Computed values

Formula; Method; Remark; Result; measured
film of R-3 CaSnF6(01-12) on Fm-3m Xe(111); r²SCAN+rVV10; -; "work per unit area to separate the interface into two free surfaces 0.123 J/m2; minimum interfacial distance 3.29 Å; dipole potential step across the interface -0.200 eV"; -
Fm-3m Cu(111) on I-42d CuAlS2(101), fit 2; r²SCAN+rVV10 with HSE06 band edges; this method failed a lab check: a barrier's change between two metals on one substrate; "electron Schottky barrier 1.69 eV; hole Schottky barrier 1.45 eV"; -
film of Im-3m Mo(100) on Cmcm TiSi2(010); r²SCAN+rVV10; -; "work per unit area to separate the interface into two free surfaces 4.80 J/m2; minimum interfacial distance 2.44 Å; contact potential across the interface -1.42 eV"; -
P21/m PbTi3O7(001) on R-3m Bi2GeTe4(0001); r²SCAN+rVV10 with HSE06 band edges; -; "valence band offset E_v(PbTi3O7) − E_v(Bi2GeTe4) -1.78 eV; conduction band offset E_c(PbTi3O7) − E_c(Bi2GeTe4) 1.16 eV"; -
F-43m ZnTe(110) on Pnma SrZnO2(001), fit 2; r²SCAN+rVV10 with HSE06 band edges; -; "valence band offset E_v(ZnTe) − E_v(SrZnO2) 2.34 eV; conduction band offset E_c(ZnTe) − E_c(SrZnO2) 0.520 eV"; -
film of Fddd BaAu2P4(001) on Pnma SrTa2O6(100); r²SCAN+rVV10; -; minimum interfacial distance 1.65 Å; -
film of Fm-3m AgCl(110) on P42/mnm SnO2(110); r²SCAN+rVV10; -; "work per unit area to separate the interface into two free surfaces 0.946 J/m2; minimum interfacial distance 2.13 Å; dipole potential step across the interface 0.0408 eV"; -
Al0.75Ga0.25P0.25Sb0.75/GaSb heterostructure grown on GaSb(001); HSE06 + spin-orbit coupling; -; "conduction band offset E_c(GaSb) − E_c(Al0.75Ga0.25P0.25Sb0.75) -0.142 eV; valence band offset E_v(Al0.75Ga0.25P0.25Sb0.75) − E_v(GaSb) -0.390 eV; calculated E_g(Al0.75Ga0.25P0.25Sb0.75) 1.12 eV; calculated E_g(GaSb) 0.589 eV"; -
1L-SnSe2 supported on Zn(10-10); r²SCAN+rVV10; -; VL shift on addition of the two-dimensional layer 0.658 eV; -
MgS0.5Se0.5/In0.125Ga0.875As0.75P0.25 on Ge(110); HSE06 + spin-orbit coupling; this method failed a lab check: barrier for electrons; conduction band offset E_c(In0.125Ga0.875As0.75P0.25) − E_c(MgS0.5Se0.5) -0.485 eV; -
Cmc21 Ge2ON2(110) on F-43m BeTe(110); r²SCAN+rVV10 with HSE06 band edges; -; "valence band offset E_v(Ge2ON2) − E_v(BeTe) -2.14 eV; conduction band offset E_c(Ge2ON2) − E_c(BeTe) -0.0653 eV"; -
P63mc InN(11-20) on P-3m1 MgBe2N2(10-11); r²SCAN+rVV10 with HSE06 band edges; -; "valence band offset E_v(InN) − E_v(MgBe2N2) -0.613 eV; conduction band offset E_c(InN) − E_c(MgBe2N2) -5.36 eV"; -
Fm-3m Mg2Ge(110) on Fd-3m Si(110), fit 4; r²SCAN+rVV10 with HSE06 band edges; -; "valence band offset E_v(Mg2Ge) − E_v(Si) 0.313 eV; conduction band offset E_c(Mg2Ge) − E_c(Si) -0.382 eV"; -
I-42d CuBS2(101) on Immm Rb2PtS2(001); r²SCAN+rVV10 with HSE06 band edges; -; "valence band offset E_v(CuBS2) − E_v(Rb2PtS2) -1.86 eV; conduction band offset E_c(CuBS2) − E_c(Rb2PtS2) -1.54 eV"; -
Ir3Hf gate on a-Al2O3; r2SCAN; "a learned potential made the glass; this method failed a lab check: effective work function on HfO₂"; Φ_m,eff 4.60 eV; -
F-43m BeS(111)B on R-3 CrI3(0001); r²SCAN+rVV10 with HSE06 band edges; -; "valence band offset E_v(BeS) − E_v(CrI3) 0.0156 eV; conduction band offset E_c(BeS) − E_c(CrI3) 2.62 eV"; -
film of Im-3m K(110) on P63/mmc InSe(0001); r²SCAN+rVV10; this method failed a lab check: work of separation; work per unit area to separate the interface into two free surfaces 0.882 J/m2; -
film of Pm-3n Nb3Au(110) on F-43m ScNiBi(110); r²SCAN+rVV10; -; "minimum interfacial distance 2.50 Å; dipole potential step across the interface 0.170 eV"; -
Pm-3m YbIn(100) on R-3m NaN3(01-12); r²SCAN+rVV10; -; "minimum interfacial distance 2.19 Å; dipole potential step across the interface 0.949 eV"; -
Si(111) contacted by Nb; r²SCAN with HSE06 band edges; -; "electron Schottky barrier 0.414 eV; hole Schottky barrier 0.705 eV"; Nb on Si: Schottky barrier for electrons = 0.57 eV (5e+16 carriers per cm³, n-type, no sputter cleaning before Nb deposition), Schottky barrier for holes = 0.41 eV (p-type Si)
film of P63/mmc Ta2GaC(0001) on P63/mmc Mg(0001), fit 2; r²SCAN+rVV10; -; "work per unit area to separate the interface into two free surfaces 3.01 J/m2; minimum interfacial distance 2.97 Å; contact potential across the interface 1.16 eV"; -
GaSb(110) contacted by Zn; r²SCAN with HSE06 band edges; "this method failed a lab check: a barrier's change between two contacts on one III–V crystal; this method failed a lab check: a barrier's change between two nitrides or other such compounds on Si or Ge"; "electron Schottky barrier 0.464 eV; hole Schottky barrier 0.0733 eV"; -
film of I4/mmm In(001) on Pm-3n Nb3Pt(100); r²SCAN+rVV10; -; "work per unit area to separate the interface into two free surfaces 2.76 J/m2; minimum interfacial distance 2.71 Å; contact potential across the interface 0.0657 eV"; -
film of Fm-3m Na2S(110) on Fm-3m ScN(100); r²SCAN+rVV10; -; "work per unit area to separate the interface into two free surfaces 0.625 J/m2; minimum interfacial distance 2.68 Å; dipole potential step across the interface -0.204 eV"; -